* Ta (tantalum metal) [Im3̄m, No. 229], O bound to a monovacancy, relative to the vacancy-free host, O adjacent to 5 Ta, H₂O as O source and H₂ as by-product: DFT-r2SCAN (remark: not checked against measurements) solution energy (without zero-point energy) 0.52 eV, solution energy (with zero-point energy) 0.30 eV
* Au (gold) [Fm3̄m, No. 225], O at an interstitial site (Oᵢ), minimum-energy position, CN = 4 (O–Au), via dissociation of H₂O into dissolved O and free H₂: r²SCAN+rVV10 on rescaled r²SCAN geometries (remark: the same calculation in r2SCAN missed its lab check on heats of solution) solution energy (without zero-point energy) 3.64 eV, solution energy (with zero-point energy from r2SCAN) 3.41 eV
* amorphous SiOCN with 11% H (modelled as Si40O40N18C10H14), one He atom, at one cell's lowest site, centred 2.91 Å from the nearest atom of the undisturbed glass, closest contact He to H 2.92 Å: r²SCAN on r²SCAN+rVV10 geometries (remark: not checked against measurements; the glass is a bond-switching model) solution energy (from the free gas, negative if bound) -0.01 eV
* an extra Cd atom in fluorosilicate glass (SiOF) with 7% F, charge +2, Fermi level at mid-gap, mean over cells' lowest sites: PBEsol on r²SCAN geometries (remark: not checked against measurements; the glass is a bond-switching model) solution energy (against bulk Cd) 3.32 eV, solution energy (against a free Cd atom) 2.13 eV
* additional magnesium atom in the amorphous Ta₂O₅ matrix, in charge state +2, E_F = (E_VBM + E_CBM)/2, averaged over the most favourable site per cell: PBEsol on r²SCAN geometries (remark: not checked against measurements; a learned potential made the glass) solution energy (against bulk Mg) -4.30 eV, solution energy (against a free Mg atom) -6.02 eV
* NiAl (nickel monoaluminide) [Pm3̄m, No. 221], Pt on the Al site (PtAl): DFT-r2SCAN (remark: not checked against measurements) solution energy (against bulk Pt and bulk Al) 0.76 eV
* TiSi₂ (titanium disilicide) [Fddd, No. 70], bound Br–vacancy pair, with the vacancy on the Ti site,, Br with 4 Ti and 10 Si neighbors, one Si leaving its site to form the antisite Si_Ti, incl. vacancy formation, μ_Br from HBr consumed and H₂ released, μ_Ti from pure Ti: RPBE on rescaled r²SCAN geometries (remark: not checked against measurements) solution energy (without zero-point energy) 6.06 eV, solution energy (with zero-point energy from r2SCAN) 6.07 eV
* non-crystalline SiC hydrogenated to 42 at.% H (cell formula Si₄₀C₄₄H₆₀), one NH3 molecule, site of lowest insertion energy in one supercell, nearest atom of the unperturbed glass 1.76 Å from its center, tightest contact H–H 1.82 Å: r²SCAN+rVV10 (remark: not checked against measurements; the glass is a bond-switching model) solution energy (from the free gas, negative if bound) -0.41 eV, zero-point correction to the solution energy 0.16 eV
* additional antimony atom in the amorphous W₂N matrix, initially placed in the largest voids and relaxed, averaged over sites: DFT-r2SCAN (remark: not checked against measurements; a learned potential made the glass; the glass settled further at some sites) solution energy (against bulk Sb) 0.59 eV
* Ru2Al3 [I4/mmm], interstitial F, most stable site, F next to 3 Al and 1 Ru, F taken from HF with release of H2: RPBE on rescaled r²SCAN geometries (remark: not checked against measurements) solution energy (without zero-point energy) 2.80 eV, solution energy (with zero-point energy from r2SCAN) 2.75 eV
* WC [P-6m2], Ag on C's site: optB86b-vdW on r²SCAN geometries (remark: not checked against measurements) solution energy (against bulk Ag and diamond) 9.95 eV
* Rh (metallic rhodium) [Fm3̄m, No. 225], F at an interstitial site (Fᵢ), ground-state configuration, F adjacent to 4 Rh, F₂ gas as the F reservoir: RPBE on rescaled r²SCAN geometries (remark: not checked against measurements) solution energy (without zero-point energy) 2.81 eV, solution energy (with zero-point energy from r2SCAN) 2.86 eV
* non-crystalline Al₂O₃, one H2O molecule, site of lowest insertion energy in one supercell, nearest atom of the unperturbed glass 2.1 Å from its center, tightest contact H–O 1.37 Å: r²SCAN+rVV10 (remark: not checked against measurements; a learned potential made the glass; for the intact gas, which may also react with the glass) solution energy (from the free gas, negative if bound) -0.73 eV, zero-point correction to the solution energy 0.12 eV
* MoP (molybdenum phosphide) [P6̄m2, No. 187], Cu on the Mo site (CuMo): DFT-r2SCAN (remark: not checked against measurements) solution energy (against bulk Cu and bulk Mo) 2.44 eV
* RuAl (ruthenium aluminide) [Pm3̄m, No. 221], Mn on the Ru site (MnRu): DFT-r2SCAN (remark: not checked against measurements) solution energy (against bulk Mn and bulk Ru) 0.00 eV
* an extra Bi atom in amorphous Ta2N, relaxed from the largest voids, mean over sites: RPBE on r²SCAN geometries (remark: not checked against measurements; a learned potential made the glass; the glass settled further at some sites) solution energy (against bulk Bi) 1.16 eV
* non-crystalline Al₂SiO₅, one Ar atom, site of lowest insertion energy in one supercell, nearest atom of the unperturbed glass 2.48 Å from its center, tightest contact Ar–O 2.80 Å: rev-vdW-DF2 on r²SCAN+rVV10 geometries (remark: not checked against measurements; a learned potential made the glass; bonds of the glass change; counted from a lower form of the glass) solution energy (from the free gas, negative if bound) 0.70 eV
* low-density amorphous SiO₂, one CO2 molecule, site of lowest insertion energy in one supercell, nearest atom of the unperturbed glass 3.18 Å from its center, tightest contact O–O 2.97 Å: r²SCAN on r²SCAN+rVV10 geometries (remark: not checked against measurements; the glass is a bond-switching model) solution energy (from the free gas, negative if bound) -0.21 eV
* RhAl (rhodium aluminide) [Pm3̄m, No. 221], bound C–vacancy pair, with the vacancy on the Rh site,, C with 4 Al and 1 Rh neighbors, incl. vacancy formation, μ_C from CH₄ with H₂ released, μ_Rh from pure Rh: DFT-r2SCAN (remark: not checked against measurements) solution energy (without zero-point energy) 6.49 eV, solution energy (with zero-point energy) 5.93 eV
* additional lithium atom in the amorphous AlN matrix, in charge state +1, E_F = (E_VBM + E_CBM)/2, averaged over the most favourable site per cell: DFT-r2SCAN (remark: not checked against measurements; a learned potential made the glass) solution energy (against bulk Li) -0.73 eV, solution energy (against a free Li atom) -2.30 eV
* non-crystalline AlN, one N2 molecule, site of lowest insertion energy in one supercell, nearest atom of the unperturbed glass 2.11 Å from its center, tightest contact N–Al 1.90 Å: PBE0-D3(BJ) on r²SCAN+rVV10 geometries (remark: not checked against measurements; a learned potential made the glass; for the intact gas, which may also react with the glass; the gas is partly an ion, which semilocal DFT favours) solution energy (from the free gas, negative if bound) 2.70 eV
* additional aluminum atom in the amorphous Na₂Si₂O₅ matrix, for q = 0, averaged over cells with only the lowest-energy site of each counted: DFT-r2SCAN (remark: not checked against measurements; a learned potential made the glass; charge or spin leaves the guest in some cells) solution energy (against bulk Al) 0.45 eV, solution energy (against a free Al atom) -3.14 eV
* amorphous Si₄₂C₁₀O₆₄ cell representing H-free SiOC with 9 at.% C, one H2O molecule, site of lowest insertion energy in one supercell, nearest atom of the unperturbed glass 2.61 Å from its center, tightest contact H–O 2.09 Å: PBE0-D3(BJ) on r²SCAN+rVV10 geometries (remark: not checked against measurements; the glass is a bond-switching model; for the intact gas, which may also react with the glass) solution energy (from the free gas, negative if bound) -0.51 eV
* PtAl₂ (platinum dialuminide) [Fm3̄m, No. 225], bound C–vacancy pair, with the vacancy on the Al site,, C next to 4 Al and 1 Pt, host Pt displaced off the lattice sites, including the vacancy's formation, C taken from diamond, removed Al referred to the pure element: RPBE on rescaled r²SCAN geometries (remark: not checked against measurements) solution energy (without zero-point energy) 3.77 eV
* IrSi (iridium monosilicide) [Pnma, No. 62], bound N–vacancy pair, with the vacancy on the Ir site,, N with 3 Si and 1 Ir neighbors, incl. vacancy formation, μ_N from NH₃ with H₂ released, μ_Ir from pure Ir: PBEsol on rescaled r²SCAN geometries (remark: not checked against measurements) solution energy (without zero-point energy) 2.91 eV, solution energy (with zero-point energy from r2SCAN) 2.51 eV
* interstitial In atom in organosilicate glass (SiCOH) with CH3:Si = 1:1, in charge state +2, E_F = (E_VBM + E_CBM)/2, averaged over the most favourable site per cell: DFT-r2SCAN (remark: not checked against measurements; the glass is a bond-switching model) solution energy (against bulk In) 4.88 eV, solution energy (against a free In atom) 2.48 eV
* Ti₃SiC₂ (titanium silicocarbide) [P6₃/mmc, No. 194], Co on the Ti site (CoTi), most favorable crystallographically distinct site: RPBE on r²SCAN geometries (remark: not checked against measurements) solution energy (against bulk Co and bulk Ti) 2.60 eV
* porous organosilicate glass (SiCOH) with a CH3:Si ratio of 2:3 (Si₂₇C₁₈O₄₅H₅₄ model), one CO2 molecule, site of lowest insertion energy in one supercell, nearest atom of the unperturbed glass 2.5 Å from its center, tightest contact C–H 2.78 Å: r²SCAN on r²SCAN+rVV10 geometries (remark: not checked against measurements; the glass is a bond-switching model) solution energy (from the free gas, negative if bound) -0.17 eV
* an extra Rb atom in amorphous Si3N4, charge +1, Fermi level at mid-gap, mean over cells' lowest sites: DFT-r2SCAN (remark: not checked against measurements; a learned potential made the glass; the guest binds to a flaw of the glass in some cells; the glass settled further in some cells) solution energy (against bulk Rb) -0.07 eV, solution energy (against a free Rb atom) -0.81 eV
* additional K atom in phosphosilicate glass (PSG) containing one P atom for every eight Si atoms, in charge state +1, E_F = (E_VBM + E_CBM)/2, averaged over the most favourable site per cell: DFT-r2SCAN (remark: not checked against measurements; the glass is a bond-switching model) solution energy (against bulk K) -2.48 eV, solution energy (against a free K atom) -3.33 eV
* RuSi [Pm-3m], interstitial B, most stable site, B next to 2 Si and 4 Ru, B taken from α-rhombohedral B: r²SCAN+rVV10 on rescaled r²SCAN geometries (remark: not checked against measurements) solution energy (without zero-point energy) 2.82 eV
* HfN [Fm-3m], Al on Hf's site: PBEsol on r²SCAN geometries (remark: not checked against measurements) solution energy (against bulk Al and bulk Hf) 2.19 eV